Computed values

Ag2AsS3 (Imm2) / MACE-MPA-0 (machine-learned potential) / volume 23 Å3/atom
NbVO5 (P4/nmm) / HSE06 hybrid DFT / calculated bandgap 3.2 eV
TaW3 (Cmcm) / optB88-vdW / DOS within ~0.2 eV of E_F 0.382 states/eV per atom
InGa6P7 (Imm2), +1.6% biaxial strain in the (001) plane / DFT (PBEsol) / lattice parameter a 3.947 Å / cell length b 27.68 Å / cell parameter along the c axis 5.418 Å / ρ 4.207 g/cm3 / nearest-neighbor distance averaged over all atoms 2.379 Å / minimum first-shell distance around Ga 2.361 Å
Al4CO4 (Cmc2_1), uniaxial [001] strain of +2.25%, laterally clamped / HSE06 hybrid DFT (remark: without LO-TO splitting) / maximum zone-center phonon frequency (no LO-TO splitting) 901 cm^-1
Al4Se3S3 (Cm), -0.5% uniaxial strain along [001] / r2SCAN+D3(BJ) / volume 21 Å3/atom
Bi2ScAlO6 (R3), ε_biax = +1.5% in the (0001) plane / DFT (PBEsol) / min. optical phonon freq. at Γ (imag. as negative) 71.84 cm^-1 / mean electronic dielectric constant ε_∞ 6.223 / n_avg (long-wavelength limit, mean over directions) 2.495 / optical birefringence (extraordinary minus ordinary) -0.077
L12 Fe3Pt (Pm-3m), +1.5% biaxial strain in the (111) plane / SCAN / net magnetic moment μ 2.3 Bohr magnetons per atom; vs lab value: unstrained Fe3Pt (Cu3Au (L1_2) type, ordered, Pm-3m): saturation moment per atom 2.2 μB (extrapolated to 0 K, magnetization)
Cs2Sb2SeTe3 (P1) / r2SCAN+D4 (remark: doubtful: it includes the strain energy of another functional's geometry) / enthalpy of formation -0.6 eV atom⁻¹
VSn3S5Se3 (Pm) / r2SCAN+rVV10 (remark: without LO-TO splitting) / maximum zone-center phonon frequency (no LO-TO splitting) 337 cm^-1
Mg4PdAl (I422) / r2SCAN meta-GGA / volume 20 Å3/atom
Ba2MgN6C6O6 (R-3) / r2SCAN meta-GGA / min. optical phonon freq. at Γ (imag. as negative) 84.87 cm^-1
Mg3AlGaO6 (R3m) / MACE-MPA-0 (machine-learned potential) (remark: without LO-TO splitting) / maximum zone-center phonon frequency (no LO-TO splitting) 648 cm^-1
AcZn2VN4 (I-42m) / r2SCAN meta-GGA / volume 13 Å3/atom
ordered Sc0.5Al0.5N (P4/mmm), under an applied pressure of 3 GPa / sX-LDA / calculated bandgap 1.6 eV
Sr2CuO3 (Immm), +2.4% biaxial strain in the (001) plane / SevenNet-0 (machine-learned potential) / min. optical phonon freq. at Γ (imag. as negative) 100.4 cm^-1
MgSbSe2I (C2/m), uniaxial [100] strain of +1.6% / r2SCAN meta-GGA / calculated bandgap 1.6 eV
CsCu3Se2 (P-3m1) / DFT (PBEsol) / second-order elastic constant C13 14.47 GPa / second-order elastic constant C33 20.42 GPa / second-order elastic constant C44 16.41 GPa / ν (Hill average) 0.284 / isotropic aggregate V_P 2.596 km/s / transverse wave speed c_T in a polycrystalline solid 1.426 km/s
WNbS2Se2 (P-6m2) / rVV10 / volume 21 Å3/atom
ScAg3As2O8 (C2/m), uniaxial [010] strain of +1% / r2SCAN+D3(BJ)-ATM+SOC / volume 13 Å3/atom
Ba2CaRuSe6 (I4/m) / SevenNet-l3i5 (machine-learned potential) (remark: without LO-TO splitting) / maximum zone-center phonon frequency (no LO-TO splitting) 221 cm^-1
ScTeH (P-6m2) / HSE06 hybrid DFT / calculated minimum direct energy gap 1.193 eV / hole effective mass (harmonic mean over directions) 0.137 m0 / G_H 59.57 GPa / E_Hill 144.1 GPa / second-order elastic constant C11 151.0 GPa / second-order elastic constant C12 48.46 GPa
RbKH2Cl4 (I422) / r2SCAN-L / conduction-band effective mass 0.44 m0
TaNb3VN5 (P3m1) / DFT (PBEsol) / enthalpy of formation -1.3 eV atom⁻¹